Simulation summary

1. ScAlO3 [R3c]: DD-r2SCANH calculated band gap 7.87 eV